Simulation summary

crystal	space group	system	method	volume per atom [Å³/atom]
Na2Pd3O4	Immm	-1% uniaxial strain along [001]	HSE06	12.1
orthorhombic V5Si	#65	-	r2SCAN	13.0
orthorhombic HgSiSe	#31	-	r2SCAN	25.4
monoclinic ordered Ba0.5Sr0.25Ca0.25Se	#10	-	PET-MAD-S 1.6+D3(BJ) (machine-learned potential)	31.8
Ba3Sc2ZrO9	P-3m1	+1.5% biaxial strain in the (11-20) plane	MACE-MPA-0 (machine-learned potential)	15.3
monoclinic TaPt5	#10	-	HSE12s	15.3
trigonal ordered Cd0.75Hg0.25S0.5Te0.5	#156	+2% [0001] uniaxial strain	HSEsol	29.4
tetragonal SrGaBS4	#125	-	MACE-MPA-0 (machine-learned potential)	22.5